{"compound": "Ga4Al4N5As3", "space_group": "Cm", "system": "neutral Al vacancy (next to 2 N), 32-atom supercell, elemental reference states", "method": "r²SCAN", "energy of formation [eV]": 2.76}
{"compound": "TaTi5C4Si2", "space_group": "P-3m1", "system": "neutral Ta vacancy, 48-atom cell, from the pure elements", "method": "optB88-vdW", "remark": "doubtful: it includes the strain energy of another functional's geometry", "energy of formation [eV]": 5.64}